Calculated properties

We ran DFT-r2SCAN on InBiO4 (space group P2/c) and found that its lattice constant a is 4.947 Å, its lattice constant b is 5.876 Å, its lattice constant c is 5.394 Å, its density is 8.217 g/cm³, its mean distance to the nearest neighbour is 2.092 Å and its β of the conventional cell is 91.65 °.
We ran DFT-r2SCAN on In3AsSb2 (space group I-4m2) and found that its theoretical band gap is 0.00 eV.
When YZr2NbO8 (space group I-4) is calculated with SevenNet-0+D3(BJ) (machine-learned potential), the formation energy is -3.26 eV/atom.
When tetragonal Mg2Zn3S4Se (space group I-4m2, #119) is calculated with MACE-MPA-0+D3(BJ) (machine-learned potential), the bulk modulus is 67 GPa.
We ran DFT-PBEsol on tetragonal Cu2InBSe4 (space group I-4, #82) and found that its hole mass (harmonic mean over directions) is 0.190 m_e, its shear modulus (Hill average) is 31.14 GPa, its Young's modulus (Hill average) is 82.38 GPa, its elastic constant C11 is 104.4 GPa and its elastic constant C12 is 60.99 GPa.
When In4Al2PN5 (space group P3m1) is calculated with DFT-r2SCAN, the volume is 15.2 Å³/atom.
We ran DFT-r2SCAN on tetragonal InGaAl2N4 (space group P-42m, #111) and found that its lowest optical phonon at the zone centre (negative if imaginary) is 153.6 cm⁻¹, its mean lattice thermal conductivity at 300 K is 91.37 W/(m K), its lattice thermal conductivity across the c axis at 300 K is 99.47 W/(m K), its lattice thermal conductivity along the c axis at 300 K is 75.18 W/(m K) and its mean lattice thermal conductivity at 300 K with a single isotope of each element is 93.26 W/(m K).
We ran MACE-MPA-0 (machine-learned potential) on orthorhombic LiSb3O4Cl2 (space group Amm2, #38) (remark: without LO-TO splitting) and found that its highest zone-center phonon is 548 cm-1.
We ran SevenNet-l3i5 (machine-learned potential) on MgCd3O4 (space group Cmmm) and found that its volume is 12.7 Å³/atom.
When ScAlF6 (space group Fm-3m) is calculated with GW (G0W0@HSE06), the theoretical smallest direct gap is 12.30 eV.
When Cu2PbS2Se (space group Imm2) is calculated with v2-sregTM, the density of states within about 0.2 eV of the Fermi level is 0.657 states/eV per atom.
We ran DFT-HSE06 on trigonal MgCdZnO3 (space group P-3m1, #164) (uniaxially strained by -3% along [0001]) and found that its theoretical band gap is 2.76 eV.